Simulation summary

1. H-terminated Si0.5Ge0.5(100)-(2×1) (one H per dimer atom), band of the antisymmetric Hf-N stretch of N bonded to two C and Hf (mixed with the rock of CH3 bonded to C; one mode per cell) at the reacting site after the step Si-H* + Hf(NEtMe)4 → Si-Hf(NEtMe)3* + HNEtMe, simulation cell of 1.2 nm²: PBEsol (remark: one random arrangement of the alloy; the product may have lower forms) average length of the stretching bonds 2.006 Å
2. 4H-SiC, nitrogen–nitrogen defect pair (N_{i}–N_{i}), most favourable atomic arrangement for each defect charge: DD-r²SCAN (remark: not checked against measurements) lowest eigenvalue of the elastic dipole tensor in charge state -2, with the Fermi level at the VBM (positive for lattice expansion) 17.1 eV, second-largest principal value of the elastic dipole tensor Pij at q = -2 with the Fermi level at the valence band edge (positive sign for expansion) 20.2 eV, largest principal value of the elastic dipole tensor in charge state -2 with the Fermi level at the VBM (positive for lattice expansion) 47.3 eV
3. extra thallium atom in fluorosilicate glass (SiOF) with F content of 7%, averaged over cells with only the lowest-energy site of each counted: r²SCAN+rVV10 on r²SCAN geometries (remark: not checked against measurements; the glass is a bond-switching model; a charge between them is left out, as it didn't stay on the guest; inside a band) (1+/3+) charge transition level above the VBM -1.71 eV
4. a 5-atom Ni cluster on bare wurtzite ZnO(10-10), lowest form found, unreacted with the surface: r²SCAN+rVV10 (remark: this method missed its lab check; rests on an intact structure that is metastable against reacting with the surface) fragmentation energy, N → 3 + 2 atoms, both fragments adsorbed 1.23 eV
5. isolated Co adatom on an unsupported 1T-SnS2 monolayer: r²SCAN+rVV10+SOC (remark: at one charge the adatom has sunk in, nearly as a split interstitial; such values missed their lab check) (1+/2+) charge transition level above the VBM -0.50 eV, (1+/2+) charge transition level below the CBM 2.46 eV, (+2/+1) charge transition level relative to the vacuum level -7.61 eV
6. CH3C(O)2CHC(CH3)O* dissociation into CH3C(CH)O* and CH3C(O)O* on Pt(111): optB88-vdW//rev-vdW-DF2 (remark: the same calculation in rev-vdW-DF2 missed its lab check) reaction barrier measured from the adsorbed reactant 0.12 eV
7. H2O2 + Si(OH)(GeH3)2(SiH3) → H2O + Si(OH)(GeH3)(SiH3)(OGeH3) (in water), undissociated solutes at 1 mol L⁻¹ in pure water, no explicit solvent molecules: DLPNO-CCSD(T)/CBS//B3LYP-D4 plus ωB97M-V/SMD solvation (remark: checked against only a few measurements) ΔrG(25 °C) -450.2 kJ/mol
8. amorphous In-Ga-Zn oxide (In:Ga:Zn = 2:1:3), Zn atom (bonded to 4 O; 2.92 Å from the defect) at an O vacancy holding one H (charge +1; as H on metal; the missing O was bonded to 2 In, 1 Ga and 1 Zn; nearest metals Ga at 1.7 Å, In at 2.2 Å, In at 2.5 Å, Zn at 2.5 Å and Ga at 3.2 Å): HSE06 on r²SCAN geometries (remark: such values missed their lab check; a learned potential made the glass) C_Q(⁶⁷Zn) -21.3 MHz